Computed values

## Fe₁₃Ge₃ (Pm3̄m, cubic), point defect Mo_Fe (site 1 of 4), 1 in 26
GAM results
remark: doubtful: it includes the strain energy of another functional's geometry
substitution energy: 1.17 eV

## Y₂Sc₂CSn₂ (I4/mmm, tetragonal), (001)-oriented surface, 15.5 Å film
mTASK results
EA: 2.24 eV

## Ca₂Mn₃O₈ (C2/m, monoclinic)
r²SCAN+rVV10 results
remark: not the ground state
theoretical energy band gap: 1.93 eV

## Hf₃Zr₂Se₇Te₃ (P3m1, trigonal), point defect I_Se (site 6 of 7), 1 in 21
r²SCAN+SOC results
near-Fermi-level density of states (DOS, window half-width ≈ 0.4 eV): 0.238 states/eV per atom

## MgCd5S6 (P3m1), neutral Cd vacancy (site 3 of 5), 48-atom cell
HSE06 results
theoretical largest energy gap near the Fermi level: 1.918 eV
theoretical HOMO-LUMO gap: 0.105 eV
total spin moment ms of the cell: 2 μB
maximum local spin moment: 0.405 μB

## Ti3Co4Zn (C2/m)
r2SCAN results
magnetization M: 0.25 μB per atom

## YZn2O6 (P-31m)
r2SCAN results
a-axis lattice constant: 4.987 Å
length of lattice vector c: 4.964 Å
mass per unit volume: 4.903 g/cm^3
average nearest-neighbour interatomic distance: 1.980 Å
mean nearest-neighbour (NN) distance of zinc for a coordination number of 6: 1.941 Å

## BaSr3Cu2O6 (C2)
MACE-MPA-0 (machine-learned potential) results
formation energy from the elements: -2.16 eV atom⁻¹

## BaI4 (P-1), (100) surface, 23.0 Å film
PBEsol results
EA: 4.32 eV

## V₂MoMn (F4̄3m, cubic), (110)-oriented surface, 4.2 Å film
r2SCAN results
near-Fermi-level density of states (DOS, window half-width ≈ 0.2 eV): 1.083 states/eV per atom

## pyrochlore Ca₂Ta₂O₇
HSE06 results
a-axis lattice constant: 10.43 Å
measured: a = 10.42 Å (pyrochlore)

## NiAl₁₂ (Im3̄, cubic), (001)-oriented surface, 11.2 Å film
HSE12s results
workfunction: 4.11 eV

## Rh₆In₃B₂Sn₂ (P6̄2m, hexagonal)
PBEsol results
near-Fermi-level density of states (DOS, window half-width ≈ 0.4 eV): 0.354 states/eV per atom

## Ga₃N₂P (R3, rhombohedral), point defect Sn_Ga (next to 3 N and 1 P), 1 in 12
PBEsol results
theoretical HOMO-LUMO gap: 0.000 eV

## La3AlO (Pm-3m)
r2SCAN results
near-Fermi-level density of states (DOS, window half-width ≈ 0.4 eV): 0.650 states/eV per atom

## Ir₂Pt (I4/mmm, tetragonal)
r²SCAN+rVV10 results
near-Fermi-level density of states (DOS, window half-width ≈ 0.4 eV): 1.137 states/eV per atom

## ZnAl₂SnN₄ (Pm, monoclinic)
PBEsol results
V/N: 11.9 Å3/atom

## Rb₂AuCl (R3̄m, rhombohedral), neutral point defect Liᵢ, 28-atom cell, from the pure elements
HSE06 results
remark: doubtful: it includes the strain energy of another functional's geometry
ΔEf: 0.53 eV

## ordered Hg₀.₄Zn₀.₆Te (Cm, monoclinic), (010)-oriented surface, 4.4 Å film
r2SCAN results
surface energy γ: 0.19 J/m^2

## WTi₃Mo₂C₆ (C2/m, monoclinic)
r2SCAN results
minimum interatomic distance: 2.132 Å

## Sc₄Ti₂Zn₇ (R3m, rhombohedral)
r2SCAN results
remark: doubtful
energy of mixing ΔE_mix (reference states: Sc₆Zn₇ and Ti₆Zn₇, both in space group R3̄m): 34.89 meV atom⁻¹

## Ca₈PN₄ (F4̄3m, cubic), point defect C_N, 6.25% C
r2SCAN results
remark: doubtful: the average over energy may be far from the value at the Fermi level itself, and can even change the other way
near-Fermi-level density of states (DOS, window half-width ≈ 0.4 eV): 0.243 states/eV per atom

## ZrGeO₄ (C2/c, monoclinic), point defect Ta_Zr, 1 in 4
PBEsol+SOC results
total spin moment ms of the cell: 0.988 μB
maximum local spin moment: 0.650 μB
magnitude of the largest atomic orbital magnetic moment: 0.193 μB

## Si₂C (I4₁/amd, tetragonal)
MACE-MPA-0 (machine-learned potential) results
remark: doubtful: it relaxed to a cell whose proportions differ from the given one's by over 8%
V/N: 12.9 Å3/atom

## HfMn₄Al (F4̄3m, cubic)
LDA results
remark: doubtful
maximum local spin moment: 0.003 μB

## La₂CuAl₆Si₄ (R3̄m, rhombohedral), point defect Ca_La, 1 in 8
r2SCAN results
substitution energy: 0.54 eV

## Y₆AsSe₅ (C2/m, monoclinic)
HSE06 results
near-Fermi-level density of states (DOS, window half-width ≈ 0.4 eV): 0.386 states/eV per atom

## VSnO₄ (Cmmm, orthorhombic)
PBEsol results
Debye temperature from elastic wave velocities: 633.5 K

## Ag₂Al (Cm, monoclinic), (010)-oriented surface, 8.7 Å film
r2SCAN results
workfunction: 4.25 eV

## TiS₂I₂ (P1̄, triclinic), two-dimensional structure, 1 layer
HSE06+D3 results
theoretical min. direct gap: 1.871 eV

## La₃ScAl₄O₁₂ (Im3̄m, cubic)
PBEsol results
highest zone-center phonon frequency of the computed cell: 773.4 cm⁻¹

## YGe₂TaO₈ (I4̄, tetragonal), neutral point defect Va_Ge (site 2 of 2), 24-atom cell
WC results
total spin moment ms of the cell: 4 μB
maximum local spin moment: 0.446 μB